Simulation summary

Formula, System, Method, Remark, Result
CH3* dissociation to CH2* + H* at the (321) surface of molybdenum, -, harmonic transition-state theory on optB88-vdW//rev-vdW-DF2, the same calculation in rev-vdW-DF2 missed its lab check on barriers, "log10(k_1/s⁻¹), forward step, T = 200 °C 5.3; log10(k_1/s⁻¹), forward step, T = 300 °C 6.5; log10(k_1/s⁻¹), forward step, T = 400 °C 7.4; log10(k_rev/s⁻¹) at 300 °C, per site at unit coverages 5.3"
the reaction NH3* + Cl* → NH2* + HCl* on Si-terminated hexagonal MoSi2(10-11), -, harmonic transition-state theory on RPBE//rev-vdW-DF2, "the barrier may be too low, as DFT didn't follow the whole path", "log10 of the forward rate constant in s⁻¹ at 200 °C, per site at unit coverages 2.6; log10 of the forward rate constant in s⁻¹ at 300 °C, per site at unit coverages 4.5; log10 of the forward rate constant in s⁻¹ at 400 °C, per site at unit coverages 5.8; log10(k_rev/s⁻¹) at 300 °C, per site at unit coverages 7.7"
CH2NH* → CHNH* + H* on the Si-terminated NbSi2(10-12) surface, -, harmonic transition-state theory on r²SCAN+rVV10//rev-vdW-DF2, the same calculation in rev-vdW-DF2 missed its lab check on barriers, "log10(k_1/s⁻¹), forward step, T = 200 °C 7.1; log10(k_1/s⁻¹), forward step, T = 300 °C 8.1; log10(k_1/s⁻¹), forward step, T = 400 °C 8.9; log10(k_rev/s⁻¹) at 300 °C, per site at unit coverages 6.9; log10 of the fraction of gas-phase collisions with the surface that lead to reaction at 300 °C 0.0"
reaction Ti(HI)N* → TiN* + HI* on N/Ti-terminated TiN(100), -, harmonic transition-state theory on rev-vdW-DF2, this method missed its lab check on barriers, "log10(k_1/s⁻¹), forward step, T = 200 °C 8.8; log10(k_1/s⁻¹), forward step, T = 300 °C 9.6; log10(k_1/s⁻¹), forward step, T = 400 °C 10.1; log10(k_rev/s⁻¹) at 300 °C, per site at unit coverages 12.9"
CH3N* → CH2N* + H* on the Si-terminated CoSi2(111) surface, -, harmonic transition-state theory on optB88-vdW//rev-vdW-DF2, the same calculation in rev-vdW-DF2 missed its lab check on barriers, "log10(k_1/s⁻¹), forward step, T = 200 °C 5.9; log10(k_1/s⁻¹), forward step, T = 300 °C 7.0; log10(k_1/s⁻¹), forward step, T = 400 °C 7.7; log10(k_rev/s⁻¹) at 300 °C, per site at unit coverages 5.6"
formation of cyclo[CCCH2CH2CH(O)CH]* and H* from cyclo[CCHCH(O)CH2CH2CH]* on the Ru(0001) facet, -, harmonic transition-state theory on optB88-vdW//rev-vdW-DF2, the same calculation in rev-vdW-DF2 missed its lab check on barriers, "log10(k_1/s⁻¹), forward step, T = 200 °C 8.7; log10(k_1/s⁻¹), forward step, T = 300 °C 9.4; log10(k_1/s⁻¹), forward step, T = 400 °C 10.0; log10(k_rev/s⁻¹) at 300 °C, per site at unit coverages 7.6"
the reaction RhCl(PF3)2* + H* → Rh(PF3)2* + HCl* on Rh(211), -, harmonic transition-state theory on rev-vdW-DF2, "this method missed its lab check on barriers; a bond is so stretched that an adsorbate may be little more than its pieces; freeing the products takes more than this barrier; the barrier may be far too high, as the path may not begin at the reactant's lowest pose; probably too high; only an estimate, as no saddle converged; a reactant or product has no intact minimum", "log10 of the forward rate constant in s⁻¹ at 200 °C, per site at unit coverages 1.2; log10 of the forward rate constant in s⁻¹ at 300 °C, per site at unit coverages 3.6; log10 of the forward rate constant in s⁻¹ at 400 °C, per site at unit coverages 5.3"
conversion of surface-bound TiCpCl3 and AlH(CH3)2 into surface-bound TiCpCl2 and AlH(CH3)2Cl on aluminum-terminated Al3Ti(110), -, harmonic transition-state theory on rev-vdW-DF2, this method missed its lab check on barriers, "log10 of the forward rate constant in s⁻¹ at 200 °C, per site at unit coverages 10.8; log10 of the forward rate constant in s⁻¹ at 300 °C, per site at unit coverages 10.8; log10 of the forward rate constant in s⁻¹ at 400 °C, per site at unit coverages 10.8; log10(k_rev/s⁻¹) at 300 °C, per site at unit coverages 3.3"
"SiClI3* -> SiClI2* + I* on RhSi(011) with the MnP structure, Si-terminated, in the b < a < c setting", -, harmonic transition-state theory on rev-vdW-DF2, this method missed its lab check on barriers; a reactant or product has no intact minimum; further bonds break past the saddle, "log10(k_1/s⁻¹), forward step, T = 200 °C 12.5; log10(k_1/s⁻¹), forward step, T = 300 °C 12.5; log10(k_1/s⁻¹), forward step, T = 400 °C 12.5; log10 of the fraction of gas-phase collisions with the surface that lead to reaction at 300 °C 0.0"
elementary step CH2CCHC* → CH2CCC* + H* at the Co/Si-terminated (100) surface of CoSi, -, harmonic transition-state theory on optB88-vdW//rev-vdW-DF2, the same calculation in rev-vdW-DF2 missed its lab check on barriers, "log10(k_1/s⁻¹), forward step, T = 200 °C 1.3; log10(k_1/s⁻¹), forward step, T = 300 °C 3.4; log10(k_1/s⁻¹), forward step, T = 400 °C 4.9; log10(k_rev/s⁻¹) at 300 °C, per site at unit coverages 8.5"
elementary step CH3NH2* → CH3* + NH2* on Si-terminated PtSi(011) (b < a < c setting), -, harmonic transition-state theory on RPBE//rev-vdW-DF2, -, "log10(k_1/s⁻¹), forward step, T = 200 °C -4.7; log10(k_1/s⁻¹), forward step, T = 300 °C -1.5; log10(k_1/s⁻¹), forward step, T = 400 °C 0.7; log10(k_rev/s⁻¹) at 300 °C, per site at unit coverages -15.7; log10 of the fraction of gas-phase collisions with the surface that lead to reaction at 300 °C -11.2"
CH3NCH* → CH3N* + CH* on Al-terminated RuAl(100), -, harmonic transition-state theory on r²SCAN+rVV10//rev-vdW-DF2, the same calculation in rev-vdW-DF2 missed its lab check on barriers, "log10(k_1/s⁻¹), forward step, T = 200 °C -1.4; log10(k_1/s⁻¹), forward step, T = 300 °C 1.2; log10(k_1/s⁻¹), forward step, T = 400 °C 3.1; log10(k_rev/s⁻¹) at 300 °C, per site at unit coverages 5.9"
CH2NH* dissociation into CH2* and NH* on the Hf/N-terminated HfN(100) surface, -, harmonic transition-state theory on RPBE//rev-vdW-DF2, the program warned about an electronic state, "log10(k_1/s⁻¹), forward step, T = 200 °C 0.6; log10(k_1/s⁻¹), forward step, T = 300 °C 2.8; log10(k_1/s⁻¹), forward step, T = 400 °C 4.4; log10(k_rev/s⁻¹) at 300 °C, per site at unit coverages 5.0; log10 of the fraction of gas-phase collisions with the surface that lead to reaction at 300 °C -1.6"
the reaction CH3CH2CH2* → CH3CH2CH* + H* on Ni/Si-terminated NiSi(010) (axes b < a < c), -, harmonic transition-state theory on RPBE//rev-vdW-DF2, -, "log10(k_1/s⁻¹), forward step, T = 200 °C 0.2; log10(k_1/s⁻¹), forward step, T = 300 °C 2.5; log10(k_1/s⁻¹), forward step, T = 400 °C 4.1; log10(k_rev/s⁻¹) at 300 °C, per site at unit coverages 1.6"
CHCHC* dissociation to CCHC* + H* at the (111) surface of nickel, -, harmonic transition-state theory on rev-vdW-DF2, this method missed its lab check on barriers, "log10(k_1/s⁻¹), forward step, T = 200 °C 6.0; log10(k_1/s⁻¹), forward step, T = 300 °C 7.2; log10(k_1/s⁻¹), forward step, T = 400 °C 8.2; log10(k_rev/s⁻¹) at 300 °C, per site at unit coverages 7.8"
reaction Al(N(CH3)2)* → Al* + N(CH3)2* on Al/Ni-terminated NiAl(110) precovered with 6.4 O per nm², periodic surface cell of 0.94 square nanometres, harmonic transition-state theory on RPBE//rev-vdW-DF2, the surface itself rearranges; the search may have missed a lower arrangement of the layer, "log10(k_1/s⁻¹), forward step, T = 200 °C -6.0; log10(k_1/s⁻¹), forward step, T = 300 °C -2.9; log10(k_1/s⁻¹), forward step, T = 400 °C -0.7; log10(k_rev/s⁻¹) at 300 °C, per site at unit coverages 9.1"
the reaction Ti(CH3CH(CH3)O)4* → Ti(CH3CH(CH3)O)3* + CH3CH(CH3)O* on Si-terminated C49-TiSi2(021) (axes a < c < b), -, harmonic transition-state theory on rev-vdW-DF2, this method missed its lab check on barriers, "log10(k_1/s⁻¹), forward step, T = 200 °C 9.8; log10(k_1/s⁻¹), forward step, T = 300 °C 10.4; log10(k_1/s⁻¹), forward step, T = 400 °C 10.8; log10(k_rev/s⁻¹) at 300 °C, per site at unit coverages 3.0; log10 of the fraction of gas-phase collisions with the surface that lead to reaction at 300 °C 0.0"
elementary step Si3H8* → SiH3SiH2* + SiH3* on Si-terminated IrSi(011) (b < a < c setting), -, harmonic transition-state theory on rev-vdW-DF2, "this method missed its lab check on barriers; it probably has a faster way to split; only an estimate, as no saddle converged", "log10(k_1/s⁻¹), forward step, T = 200 °C 11.7; log10(k_1/s⁻¹), forward step, T = 300 °C 11.6; log10(k_1/s⁻¹), forward step, T = 400 °C 11.5; log10 of the fraction of gas-phase collisions with the surface that lead to reaction at 300 °C -0.4"
scission of chemisorbed SiHI2 into adsorbed SiHI and adsorbed I on CsCl-type RuSi(110) with Ru/Si termination, -, harmonic transition-state theory on optB88-vdW//rev-vdW-DF2, the same calculation in rev-vdW-DF2 missed its lab check on barriers, "log10(k_1/s⁻¹), forward step, T = 200 °C 9.1; log10(k_1/s⁻¹), forward step, T = 300 °C 9.7; log10(k_1/s⁻¹), forward step, T = 400 °C 10.2; log10(k_rev/s⁻¹) at 300 °C, per site at unit coverages 10.2"
reaction CH2CH* → CH2C* + H* on Si-terminated ZrSi2(021) (axes c < a < b), -, harmonic transition-state theory on rev-vdW-DF2, this method missed its lab check on barriers, "log10(k_1/s⁻¹), forward step, T = 200 °C 5.1; log10(k_1/s⁻¹), forward step, T = 300 °C 6.5; log10(k_1/s⁻¹), forward step, T = 400 °C 7.4; log10(k_rev/s⁻¹) at 300 °C, per site at unit coverages 7.9"
reaction SiC* → C* + Si* on Ni-terminated δ-Ni2Si(100) (axes b < a < c), -, harmonic transition-state theory on rev-vdW-DF2, this method missed its lab check on barriers; the surface itself rearranges, "log10(k_1/s⁻¹), forward step, T = 200 °C 9.2; log10(k_1/s⁻¹), forward step, T = 300 °C 9.8; log10(k_1/s⁻¹), forward step, T = 400 °C 10.2; log10(k_rev/s⁻¹) at 300 °C, per site at unit coverages 9.8"
TaI5* → TaI4* + I* on the Al-terminated Al3Ta(110) surface, -, harmonic transition-state theory on RPBE//rev-vdW-DF2, -, "log10(k_1/s⁻¹), forward step, T = 200 °C 9.7; log10(k_1/s⁻¹), forward step, T = 300 °C 10.2; log10(k_1/s⁻¹), forward step, T = 400 °C 10.6; log10(k_rev/s⁻¹) at 300 °C, per site at unit coverages -1.9; log10 of the fraction of gas-phase collisions with the surface that lead to reaction at 300 °C 0.0"
the reaction Al(CH3)3F* + TiF3* → Al(CH3)2F* + Ti(CH3)F3* on Al-terminated γ-TiAl(110), -, harmonic transition-state theory on r²SCAN+rVV10//rev-vdW-DF2, the same calculation in rev-vdW-DF2 missed its lab check on barriers; the energy of spin polarization is rev-vdW-DF2's; a lower minimum lies just before the saddle; the slab's lower magnetic state isn't used, "log10 of the forward rate constant in s⁻¹ at 200 °C, per site at unit coverages 7.8; log10 of the forward rate constant in s⁻¹ at 300 °C, per site at unit coverages 8.7; log10 of the forward rate constant in s⁻¹ at 400 °C, per site at unit coverages 9.3"
bromine transfer from adsorbed SiHBr2 to the Si-terminated TiSi(210) surface (b < c < a setting) to form adsorbed SiHBr, -, harmonic transition-state theory on optB88-vdW//rev-vdW-DF2, the same calculation in rev-vdW-DF2 missed its lab check on barriers, "log10(k_1/s⁻¹), forward step, T = 200 °C 11.9; log10(k_1/s⁻¹), forward step, T = 300 °C 12.1; log10(k_1/s⁻¹), forward step, T = 400 °C 12.2; log10(k_rev/s⁻¹) at 300 °C, per site at unit coverages 11.2"